Simulation summary

r2SCAN meta-GGA gives the (010) surface of TiMo3N2 [Imm2] (6.3 Å film) a density of states within about 0.2 eV of the Fermi level of 0.560 states/eV per atom. SevenNet-0+D3(BJ) (machine-learned potential) predicts that Bi4Sb4S6Te3Se3 [Pm] has a volume of 27.1 Å³ per atom. HSE06@PBE gives the (101) surface of CdIn2Se4 [I-42m] (5.3 Å thick) an electron affinity of 4.33 eV. DFT (PBEsol) gives Y2ScSb3 [Immm] (remark: doubtful: it includes the strain energy of another functional's geometry) a formation energy of -1.11 eV per atom. PBE+D3 predicts that the (010) surface of β-NaFeO2-type LiInSe2 (8.6 Å thick) has an electron affinity of 4.16 eV. DFT (PBE) gives alpha-quartz SiO2 a mean electronic relative permittivity of 2.418, a long-wavelength refractive index (mean over directions) of 1.555 and a birefringence (extraordinary less ordinary index) of 0.009. Measurements on SiO2 (P3221) find an electronic permittivity of 2.4 (α-quartz), a refractive index of 1.544 (quartz, at 589 nm, birefringent) and a size of the birefringence of 0.00906 (quartz, single crystal, at 632.8 nm). DFT (PBEsol) predicts that the (11-20) surface of CaPbS2 [R-3m] (6.1 Å film) has an ionization energy of 3.91 eV. PET-OMat-S (machine-learned potential) predicts that InGa4Sb5 [Cm] has a volume of 31.3 Å³ per atom. r2SCAN meta-GGA predicts that an atomically thin sheet of Pb2SeS has an electron effective mass of 0.16 electron masses. PBEsol+U gives a Co-for-Cu substitution (site 1 of 2) in Cu2ZnHfS4 [I-4] (1 in every 8 substituted) a net spin moment of the cell of 2 μB and a largest spin moment on one atom of 1.971 μB. r2SCAN meta-GGA predicts that WMo2Ge6 [C2/m] has a density of states within about 0.4 eV of the Fermi level of 0.201 states/eV per atom. rSCAN gives a neutral missing O atom in TiO2-II (24-atom supercell, O-rich conditions) (remark: doubtful: it includes the strain energy of another functional's geometry) a formation energy of 5.87 eV. DFT (PBE) predicts that the (110) surface of NaLaS2 [I41/amd] (4.1 Å film) has an ionization energy of 4.72 eV. rev-vdW-DF2 predicts that the (001) surface of NbW2Si6 [Fmmm] (20.5 Å film) (remark: doubtful: it includes the strain energy of another functional's geometry) has a surface energy of 2.61 J/m². r2SCAN+rVV10 predicts that a sheet of W2S3Se [Cm] (2 layers) (remark: doubtful) has an ionization energy of 5.74 eV. DFT (PBEsol) gives Li2CO3 [P21/m] a density of 2.012 g/cm³, a mean distance to the nearest neighbour of 1.491 Å, a lattice constant a of 3.175 Å, a lattice constant b of 8.827 Å, a lattice constant c of 4.463 Å and a β of the conventional cell of 102.9 °. As measured, Li2CO3 (C2/c) has a density of 2.11 g/cm³ (273 K).